crystal & symmetry & case & experiment & functional & remark & result \\
\hline
FeIr3 & Pm-3m & Pt substituting for Ir, 8.33% Pt & - & PBEsol & - & density of states within about 0.4 eV of the Fermi level 1.215 states/eV per atom; spin polarisation near the Fermi level 16.79 % \\
(11-20) Zr2TiN surface & P6_3/mmc, #194 & 6.3 Å slab & - & r2SCAN & - & surface energy 2.04 J/m² \\
BaLaZnNbO6 & P1 & neutral O vacancy (site 1 of 6), 40-atom cell, from the pure elements & - & r2SCAN & - & formation energy 5.60 eV \\
SnS2 & Fd-3m & Fe substituting for Sn, 6.25% Fe & undoped SnS2 (phase not stated): band gap = 2.18 eV (bulk) & DD-r2SCANH & doubtful & calculated widest gap near the Fermi level 2.128 eV \\
Ti6TaAlC4 & P-6m2, #187 & - & - & r2SCAN & - & density of states within about 0.4 eV of the Fermi level 0.451 states/eV per atom \\
Fe2Pd2Ni5 & C2/m, #12 & - & - & PET-OMat-S (machine-learned potential) & - & shear modulus (Hill average) 73.71 GPa; Young's modulus (Hill average) 193.9 GPa; highest zone-centre vibration of the computed cell 258.1 cm⁻¹; Poisson's ratio (Hill average) 0.316; longitudinal speed of sound in a polycrystal 5.393 km/s; transverse speed of sound in a polycrystal 2.799 km/s \\
TaNb2W3 & P4/mmm, #123 & - & - & HISS+SOC & - & density of states within about 0.2 eV of the Fermi level 0.667 states/eV per atom \\
(101) Y5Au4Al surface & P4/mmm, #123 & 7.0 Å slab & - & r2SCAN & - & work function 3.43 eV \\